Simulation summary

Formula  Case  Theory  Remark  C 1s XPS binding-energy shift w.r.t. C bonded to O and 2 C in gas-phase 2,4-pentanedione (Hacac), bond lengths C-O 1.25 Å and C-C 1.43 to 1.50 Å [eV]
β-Si3N4(0001) with 6.0 NH2 and 6.0 NH per nm²  C atom (in C5H7O2, which has no bond to the surface; bonded to O and 2 C; one of 2 alike) of reacted acetylacetone (enol) (split into C5H7O2 (with no bond to the surface) and H (on N)), coverage 0.67 per nm²  HSE06 ΔSCF on r2SCAN+rVV10 geometries  not checked against measurements; other products may be lower  -2.43